Calculated properties

B2GP-PLYP-D3(BJ)//ωB97X-D3(BJ) gives the gas-phase dissociative ionization e⁻ + W(O)Et4 → W(O)Et3 + C2H5⁺ + 2 e⁻ (remark: not checked against measurements) a 0 K thermochemical threshold energy of 10.01 eV.

HSE06 gives the F–Sc complex (F_O–Sc_Hf) in o-HfO₂ in Pca2₁ (lowest formation energy configuration for each q) (remark: not checked against measurements) a lowest principal value of the elastic dipole tensor for q = -2, E_F = E_VBM (positive = expansive) of -0.1 eV, an intermediate principal double-force moment of the defect (elastic dipole, positive = expansive), charge -2, Fermi level at the top of the valence band of 4.7 eV and a P_max(q = -2, E_F = E_VBM), largest eigenvalue of the elastic dipole tensor (positive = expansion) of 17.5 eV.

HSE06 gives an extra oxygen atom in an interstitial position near the SiO₂/SiC(11̄00) boundary (4H polytype) (0.0 Å into 4H-SiC from interface 2, bonded to 1 C + 1 Si at charge +1 and to 2 Si at charge -2) (remark: one site in one model; its rebonding leaves an atom further out short of a bond; its depth differs with its charge) a net spin magnetic moment in charge state -1 of 1 μ_B, a d(O–Si), shortest bond of the O atom, q = -1 of 1.527 Å, an intrinsic atomic orbital (IAO) partial charge of O in charge state -1 of -1.03 e and a Hirshfeld spin population of the most spin-polarized atom, C, charge state -1 of 0.58 μ_B.

r2SCAN ΔSCF on r2SCAN+rVV10 geometries gives an O atom (bonded to C and Ti, and to Cu of the surface; one of 2 alike) of intact adsorbed Ti(OMe)4 on bare Cu(111) (coverage 1.14 per nm²) (remark: not checked against measurements) a core-level O 1s binding-energy shift (relative to O bonded to C and Ti in gaseous Ti(OMe)4, after adding the adsorbate-free surface's work function) of -0.42 eV, an initial-state part of the O 1s shift (relative to O bonded to C and Ti in gaseous Ti(OMe)4, after adding the adsorbate-free surface's work function) of 1.97 eV and a final-state (screening) part of the O 1s shift (relative to O bonded to C and Ti in gaseous Ti(OMe)4, after adding the adsorbate-free surface's work function) of -2.39 eV.

PBEsol gives atomic S on a single PtS₂ sheet (1T polytype, isolated adatom) (remark: the same calculation in r2SCAN+rVV10 missed its lab check on barriers) a ΔE_hop, easy direction of 1.228 eV.

rev-vdW-DF2 gives a single I-for-Si substitution 5.1 Å under the mixed Si–Ti termination of Ti₅Si₃(0001) (remark: run without spin, though it may be magnetic) a vertical offset of I above the highest atoms of the clean substrate of -5.11 Å, an I off-centering distance of 0.08 Å, a shortest d(I–Ti) of 2.65 Å, a shortest d(I–Si) of 3.11 Å, a QTAIM charge of I of -1.16 e and a maximum atomic displacement d_max in the host of 0.16 Å.

binary-encounter-Bethe (BEB) theory on G0W0 levels//ωB97X-D3(BJ) predicts that gaseous W(O)H2 (name: dihydridooxotungsten) (remark: not checked against measurements) has a total electron impact ionisation cross-section at 10 eV of 0.0585 Å², a total electron impact ionisation cross-section at 12 eV of 0.431 Å², a total electron impact ionisation cross-section at 15 eV of 1.48 Å², a total electron impact ionisation cross-section at 20 eV of 3.42 Å², a total electron impact ionisation cross-section at 30 eV of 5.73 Å² and a total electron impact ionisation cross-section at 50 eV of 7.39 Å².

r2SCAN+rVV10 gives the reaction Zr-O + H2 → Zr-H + H-O of one molecule with one Zr-O bond in vitreous Zr₂Al₂O₇ (at one 2.12 Å bond picked for a low transition state, with the attacked Zr bonded to 6 O, and the leaving O to 2 Al and 1 Zr at angles of 108° and 130° to the bond, at the transition state) (remark: a learned potential made the glass; the attacked bond doesn't fully break) an atoms-in-molecules (AIM) charge on the Zr undergoing attack of 2.63 e, a net Bader charge on the departing O of -1.48 e, a Bader charge on the attacking H atom of the molecule of -0.54 e and a net Bader charge on the transferring H of 0.50 e.

ωB97M-V//ωB97X-D3(BJ) predicts that the reactant complex of the gas-phase reaction CoCp2 + Si(OCH3)(OSiH3)3 → Co(CH3O)Cp + Si(OSiH3)3(cyclo[CHCHCHCHCH]) (doublet; second reactant: a molecular model of a methoxy group; surface modeled: silica) (remark: not checked against measurements) has a ΔH(298 K) relative to separated reactants of -22.3 kJ/mol.

r2SCAN on r2SCAN+rVV10 geometries gives 2H-phase MoSe₂ (P63/mmc) with 1.56% Cl-for-Se substitution (dopant concentration 5.0×10²⁰ cm⁻³) (bulk vdW solid, neutral dopant array, undoped-host lattice parameters from r2SCAN+rVV10, site point group 3m, SOC off) (remark: not checked against measurements; another form is close in energy, and other methods may prefer it; the sampled k-points may miss some valleys) a Fermi level relative to the conduction band minimum of the undoped host at the same electron concentration with a jellium background of 0.110 eV.

rev-vdW-DF2//r2SCAN+rVV10 gives the removal of one surface atom as GaF3(g) on initially bare GaN(10-10), after replacing 4.1 N per nm² by 3 F each (0.99 nm² cell) (remark: not checked against measurements; an upper bound) a removal energy at the easiest site found, with any ligands taken from the surface of 2.60 eV.

HSE06 gives interstitial O near the interface of amorphous Al2O3 on amorphous InGaZnO4 (4.4 Å into the amorphous InGaZnO4 from interface 1, bonded to 2 O at charge +2, bonded to 2 Ga + 1 Zn at charge -2) (remark: one site in one model; the glass itself may hold the carrier; includes a wider rearrangement of the stack; the defect moves or rebonds away from this site; its depth differs with its charge; this method missed its lab check) a defect level (+2/0) above E_V of a-InGaZnO₄ of 0.91 eV, a CTL (+2/0) depth below the a-InGaZnO₄ CBM of 1.71 eV, a defect level (+2/0) above E_V of a-Al₂O₃ of 0.50 eV and a CTL (+2/0) depth below the a-Al₂O₃ CBM of 4.94 eV.

HSE06 predicts that C on O's site next to Mg on Zr's site in monoclinic ZrO2 in P21/c (charge 0, spin 1, on the O site with 3 Zr at a mean 2.09 Å, about C1 symmetry, nucleus: Zr with 6 O at 2.04 to 2.32 Å and 1 C at 2.52 Å, 2.52 Å from the atom with the most spin) (remark: the sign means little, as η is near 1) has an e²qQ/h (⁹¹Zr) of -45.1 MHz and a η_EFG of 0.98.

HSE06 predicts that interstitial chlorine in amorphous indium zinc oxide (In:Zn = 1:5) (E_F − E_CBM = 0, Δμ = 0 with respect to ½Cl₂) (remark: a learned potential made the glass; not checked against measurements) has a standard deviation of the defect formation energy across sites (q = -1) of 0.38 eV.

r2SCAN+rVV10 gives HNMe2 adsorbed on Si(111), with one OH on each top Si atom (not dissociated, surface concentration 0.87E14 cm-2) (remark: an idealized termination; some Bader basins are ill defined) a total Bader charge summed over the adsorbate atoms, net of nuclear charge of 0.11 e.

r2SCAN+rVV10 predicts that CF₂ adsorbed on bare tetragonal SrTiO₃(001) with SrO termination (not dissociated, surface concentration 0.83E14 cm-2) (remark: partly dissociated, with a bond stretched by over 18%; the real surface's reconstruction is left out; at best metastable, as a reacted form is lower in r2SCAN+rVV10) has a total Bader charge summed over the adsorbate atoms, net of nuclear charge of -0.30 e and a vacuum energy level shift on adsorption of 1.17 eV.

HSE06 predicts that interstitial O near the interface of amorphous SiO2 on amorphous InGaZnO4 (model 2) (6.3 Å into the amorphous InGaZnO4 from interface 2, bonded to 1 Ga + 1 In + 1 Zn at charge +2, bonded to 1 Ga + 1 In + 1 Zn at charge -2) (remark: one site in one model; the defect moves or rebonds away from this site; this method missed its lab check) has an effective U for charge state +1 of 0.21 eV.

HSE06 on r2SCAN geometries gives an O atom (bonded to 3 In and 1 Ga; 2.79 Å from the defect) at an O vacancy holding two H (charge +2; as one H on metal and a hydroxyl; the missing O was bonded to 2 In and 1 Ga; nearest metals In at 2.0 Å, In at 2.1 Å, Ga at 2.8 Å, Ga at 3.0 Å and Ga at 3.4 Å) in In-Ga-Zn oxide (amorphous, 3:2:1 metal atomic ratio) (remark: such values missed their lab check; a learned potential made the glass) a NQCC C_Q for ¹⁷O of -1.57 MHz.

PBEsol on rescaled r2SCAN geometries predicts that S trapped at a vacancy in W in Pm3̄n (preferred of the inequivalent W sites, S surrounded by 8 W, including vacancy formation, chemical potential of S from S₂ gas) (remark: not checked against measurements) has a heat of solution without zero-point correction of 0.89 eV and a solution energy including r2SCAN zero-point energy of 0.91 eV.

HSE06 predicts that substitutional Ru (Ru_C) in cubic diamond (C) (charge +1, spin 1/2, about D2d symmetry, nucleus: Ru with 12 C at 1.82 to 2.58 Å, part of the defect and with the most spin) (remark: not checked against measurements) has a ¹⁰¹Ru NQCC (eQV_zz/h) of 202 MHz and a η_EFG of 0.00.

harmonic transition-state theory on r2SCAN+rVV10//rev-vdW-DF2 predicts that Ir(hfac)(CO)₂* → Ir(CF₃C(O)CC(CF₃)O)(CO)₂* + H* on Ir(211) at 2.2 Si per nm² precoverage (1.82 nm² cell, hfac: hexafluoroacetylacetonate) (remark: the same calculation in rev-vdW-DF2 missed its lab check on clean surfaces' barriers; may be too fast, as any rise to the separated fragments isn't counted) has a log10 k_fwd (s⁻¹) at 200 °C of 8.9, a log10 k_fwd (s⁻¹) at 300 °C of 9.8, a log10 k_fwd (s⁻¹) at 400 °C of 10.4 and a log₁₀ of the surface reaction probability per collision from the gas phase at 300 °C of 0.0.

PBEsol predicts that layered hexagonal (held flat) Al0.67Sc0.33N with C on 4.17% of the anion sites and O on 4.17% of the anion sites (fully relaxed, single Al₃₂Sc₁₆C₂N₄₄O₂ SQS) (remark: not checked against measurements) has a relative energy with respect to the wurtzite phase of 53.5 meV per formula unit.

HSE06 predicts that Ga on Al's site next to a vacancy of O in α-Al2O3 in R-3c (in its lowest form at each charge) (remark: not checked against measurements) has a change in charged-state formation energy at E_F = VBM, q = +2, hydrostatic ΔV/V = -1.5% of 154 meV, a change in charged-state formation energy at E_F = VBM, q = +2, hydrostatic ΔV/V = +1.5% of -156 meV, an E_form(ε_biax = -2%) − E_form(ε_biax = 0), (001) plane, q = +2, E_F = E_V of 434 meV, an E_form(ε_biax = +2%) − E_form(ε_biax = 0), (001) plane, q = +2, E_F = E_V of -63 meV, an E_form(ε = -1%) − E_form(ε = 0), uniaxial σ ∥ [100], q = +2, E_F = E_V, lowest-energy orientation of 74 meV and an E_form(ε = +1%) − E_form(ε = 0), uniaxial σ ∥ [100], q = +2, E_F = E_V, lowest-energy orientation of -18 meV.

HSE06 on r2SCAN geometries gives SiGe (F-43m) with V on 6.25% of the Si sites (1.5×10²¹ cm⁻³) (ordered alloy, periodic array of neutral dopants, at the undoped r2SCAN lattice, no spin-orbit coupling) (remark: not checked against measurements; its carriers are neither clearly free nor bound) an energy of the L valley above the CBM (undoped) of 0.426 eV.